Computed values

We ran SevenNet-l3i5 (machine-learned potential) on Nb substituting for Ti in Cr2TiTa2C5 (space group R3m) (1 in 4) (remark: not the ground state) and found that its ΔE_sub is 0.99 eV.

When W substituting for V in scheelite-type ScVO4 (space group I41/a) (1 in 8) is calculated with DFT-PBEsol, the net spin magnetic moment per cell is 1 μ_B and the maximum site-projected spin moment is 0.149 μ_B.

When Hf at the Sr position (HfSr) in SrAgCu2Sb2 (space group #164) (1 in 4) is calculated with DFT (r2SCAN), the ΔE_sub is 1.90 eV.

We ran hybrid DFT (HSE06) on the YCuSTe(010) surface (space group #14) (11.0 Å film) and found that its calculated minimum direct band gap is 1.114 eV.

When a neutral Ni-on-Pt antisite (next to 4 Fe and 8 Pt) in Fe4Pt5Ni4 (space group P-1) (26-atom cell, from the pure elements) is calculated with hybrid DFT (HSE06) (remark: doubtful: it includes the strain energy of another functional's geometry), the defect formation energy is 0.07 eV.

When the CaZrP2(11-20) surface (space group #160) (3.8 Å film) is calculated with DFT (LDA), the electron affinity (EA) is 4.16 eV.

When Zn at the Co position (ZnCo) in Co2AlSi2 (space group #164) (1 in 12) is calculated with r2SCAN+rVV10, the density of electronic states g(E) within roughly 0.4 eV on either side of the Fermi level is 0.226 states/eV per atom.

We ran HSE03+SOC on the Sc2GeTe4(001) surface (space group #2) (12.8 Å film) and found that its calculated E_gap is 0.58 eV.

We ran r2SCAN+D3(BJ) on V3S2 (space group #139) and found that its a-axis length is 3.074 Å, its unit-cell edge length c is 15.10 Å, its density ρ is 5.048 g cm⁻³, its average nearest-neighbor distance is 2.392 Å and its average interlayer distance d is 7.552 Å.

When the (11-20) surface of Mg2Zn3Se4Te (space group R3m) (4.1 Å film) is calculated with DFT (r2SCAN), the surface energy γ is 0.30 J m⁻².

We ran TM on the (110) surface of PbO2 (space group C2/m) (8.8 Å film) and found that its electron affinity (EA) is 6.31 eV.

We ran DFT (LDA) on neutral Mo on the Bi site (MoBi) in MoBiF6 (space group #148) (32-atom cell, from the pure elements) (remark: doubtful: it includes the strain energy of another functional's geometry) and found that its defect formation energy is 0.76 eV.

When Sb at the Cd position (SbCd) in wurtz-stannite Ag2CdSiS4 (1 in 4) is calculated with vdW-DF2 (remark: doubtful: it includes the strain energy of another functional's geometry), the ΔE_sub is 2.11 eV.

When the rock-salt CeSb(001) surface (15.7 Å film) is calculated with MACE-MPA-0 (machine-learned potential), the surface energy γ is 0.56 J m⁻².

When F substituting for B in AlB2-type TiB2 (space group P6/mmm) (1 in 16) is calculated with DFT-PBEsol, the density of electronic states g(E) within roughly 0.4 eV on either side of the Fermi level is 0.233 states/eV per atom.

When the LiTaCoAl(110) surface (space group #216) (12.5 Å film) is calculated with TASK, the electron work function is 3.10 eV.

When substitutional Cd (CdSi) in hexagonal diamond Si (1 in 48) is calculated with DFT (LDA) (remark: doubtful: it includes the strain energy of another functional's geometry), the ΔE_sub is 2.10 eV.

We ran hybrid DFT (HSE06) on the Zn5SeTe4(100) surface (space group #119) (4.2 Å film) and found that its calculated minimum direct band gap is 2.849 eV.

When a film with its surfaces parallel to the (10-10) planes of V6Au (about 10 Å thick ({541} on the underlying cubic axes), with Nb for the outermost V) is calculated with DFT-PBEsol, the calculated E_gap is 0.00 eV.

When the CsNa2Bi(10-11) surface (space group #164) (8.9 Å film) is calculated with DFT-PBEsol, the surface energy γ is 0.28 J m⁻².

We ran DFT (r2SCAN) on a neutral As vacancy defect (VAs) (site 1 of 2) in YScAs2O8 (space group #119) (36-atom cell) and found that its average displacement of first-nearest-neighbor atoms away from the defect site is 0.065 Å and its largest displacement of a host atom is 0.235 Å.

We ran DFT (r2SCAN) on neutral Sc on the Al site (ScAl) (site 3 of 4) in ScAl2N3 (space group #156) (48-atom cell) and found that its average displacement of first-nearest-neighbor atoms away from the defect site is 0.129 Å and its largest displacement of a host atom is 0.137 Å.

We ran DFT-PBEsol on Ge at the Sn position (GeSn) in Au2AgIn2Sn (space group #115) (1 in 4) and found that its density of electronic states g(E) within roughly 0.4 eV on either side of the Fermi level is 0.350 states/eV per atom.

When Cs2MnF5 (space group #123) is calculated with hybrid DFT (HSE06) (remark: not the ground state), the calculated highest occupied to lowest unoccupied eigenvalue gap is 3.214 eV and the maximum site-projected spin moment is 3.768 μ_B.

When Ba2NbMoO6 (space group #225) is calculated with DFT (r2SCAN), the a-axis length is 8.206 Å.

When BaSr3Se3Te (space group #47) is calculated with DFT (r2SCAN), the density ρ is 4.655 g cm⁻³, the average nearest-neighbor distance is 3.201 Å, the a-axis length is 4.574 Å, the b-axis length is 6.507 Å, the unit-cell edge length c is 9.164 Å and the average distance from Ba to its 6 nearest neighbors is 3.274 Å.

When a neutral Te vacancy (site 3 of 4) in Hf3Zr2S6Te4 (space group P1) (30-atom cell, from the pure elements) is calculated with r2SCAN+D3(BJ), the defect formation energy is 3.00 eV.

When the (010) surface of Y6C2N (space group C2/m) (3.5 Å film) is calculated with hybrid DFT (HSE06), the electron work function is 2.79 eV.

When a neutral V vacancy in ZrVPt6 (space group P4/mmm) (32-atom cell, from the pure elements) is calculated with DFT-PBEsol, the defect formation energy is 1.35 eV.

We ran DFT (r2SCAN) on neutral Cu on the Pt site (CuPt) in Co3PtCu4 (space group #10) (32-atom cell) and found that its average displacement of first-nearest-neighbor atoms away from the defect site is -0.035 Å and its largest displacement of a host atom is 0.061 Å.

When ScMn2C2 (space group Fddd) is calculated with r2SCAN+rVV10, the calculated E_gap is 0.00 eV.

We ran DFT (LDA) on a neutral O vacancy defect (VO) (6-fold site) in murdochite-type Mg6MnO8 (30-atom cell) (remark: doubtful: the moment doesn't fit the electron count, so bands are partly filled on this k-mesh) and found that its net spin magnetic moment per cell is 5.875 μ_B and its maximum site-projected spin moment is 2.555 μ_B.